First-principles data

B2 iron monosilicide | PBEsol | calculated energy gap 0.00 eV; vs expt.: FeSi (ε, B20, P213): band gap 0.06 eV
hexagonal TiWSi2 [P-6m2, No. 187] | PBEsol | lowest optical phonon frequency at Γ (imaginary shown as negative) 161.8 cm^-1
Zr2TiSnTe8 [P2/m], +3% uniaxial strain along [100] | PBE+D3(BJ) | longest center-to-vertex distance in the Te coordination polyhedron 3.050 angstrom | mean strain normal to the load axis -0.497 %
monoclinic SnHfO4 [P21/m, No. 11], ordered P21/m structure with 40% unlike-atom pairs | LAK (remark: doubtful: it includes the strain energy of another functional's geometry) | ΔEf -2.87 eV per atom
trigonal Zn3HgS2Se2 [P3m1, No. 156] | PBEsol | hole eff. mass (directional harmonic avg.) 0.229 m₀ | Voigt–Reuss–Hill shear modulus 25.51 GPa | Young's modulus (Voigt–Reuss–Hill average) 67.82 GPa | elastic tensor component C11 99.89 GPa | elastic tensor component C12 51.15 GPa
rhombohedral Ge2Bi2Te5 [R3m, No. 160], +0.75% (0001) biaxial strain | rev-vdW-DF2 | lattice strain Δd/d0 of the (0001) planes -0.571 %
trigonal AlGaN2 [P3m1, No. 156], (0001) in-plane biaxial strain of +3%, no out-of-plane cell relaxation | GW (G0W0@PBEsol) | calculated min. direct gap 3.334 eV
indium monosulfide, 2D form | PBE | electron affinity (EA) 3.66 eV
trigonal AlGaCu2O4 [P-3m1, No. 164], +1.2% (0001) biaxial strain | HSE06 | calculated min. direct gap 4.276 eV
fluorite-type strontium chloride [Fm-3m, No. 225], -2% (001) biaxial strain | PBE | hole eff. mass (directional harmonic avg.) 1.049 m₀ | elastic strain energy 5.658 meV atom⁻¹ | ⟨σ∥⟩ (tension positive) -1.602 GPa
ZnSiN2 [P-6m2] | LDA (remark: without LO-TO splitting) | top zone-centre optical mode 754 cm^-1
Mg4Zn3O7 [R-3m], R-3m order with 29% unlike pairs | MACE-MPA-0 (machine-learned potential) | average volume per atom 9.9 A^3/atom
trigonal CuMgSrAs2 [P3m1, No. 156] | PBEsol | average DOS within approximately ±0.2 eV of the Fermi level 0.461 states/eV per atom
monoclinic HgPtSe2 [C2/m, No. 12] | PBE | electron effective mass 0.25 m₀
rhombohedral LiICl2 [R-3m, No. 166] | PBEsol+D3(BJ) (remark: without LO-TO splitting) | top zone-centre optical mode 431 cm^-1
orthorhombic AlGa3PAs3 [Amm2, No. 38], [010] axis strained uniaxially by -1.6% | LDA | average volume per atom 21.4 A^3/atom
trigonal PbSi5C6 [P3m1, No. 156] | GFN1-xTB (tight binding) | electron effective mass 0.71 m₀
PdAg5Sn2 [Pmm2] | LAK | average DOS within approximately ±0.2 eV of the Fermi level 0.283 states/eV per atom
hexagonal close-packed rhenium | LDA | average DOS within approximately ±0.2 eV of the Fermi level 0.834 states/eV per atom | Fermi-surface average of vF 5.761 10⁵ m/s
hexagonal zirconium nitride [P63/mmc, No. 194], +0.75% (10-10) biaxial strain | PBE | c-axis length 5.536 angstrom | calculated density 7.122 g/cc | average nearest-neighbour interatomic distance 2.297 angstrom | smallest first-neighbour distance of nitrogen 2.297 angstrom | longest center-to-vertex distance in the N coordination polyhedron 2.313 angstrom | lattice strain Δd/d0 of the (10-10) planes -0.409 %; vs expt.: unstrained ZrN (fcc, Fm-3m): density 7.32 g/cm³
monoclinic VTiSi4 [P2/c, No. 13] | LDA | average DOS within approximately ±0.4 eV of the Fermi level 0.374 states/eV per atom
Ba2TiSnO6 [P4/mmm], +1.6% biaxial strain in the (100) plane, other dimensions held | PBEsol | calculated min. direct gap 1.887 eV
monoclinic Ge3SiO8 [C2, No. 5], (010) in-plane biaxial strain of +1.6%, no out-of-plane cell relaxation | PBE | hole eff. mass (directional harmonic avg.) 3.012 m₀ | elastic strain energy 0.848 meV atom⁻¹ | ⟨σ∥⟩ (tension positive) 0.804 GPa
hcp tantalum | EAM (force field) (remark: doubtful: it relaxed to a cell whose proportions differ from the given one's by over 8%; without LO-TO splitting) | top zone-centre optical mode 127 cm^-1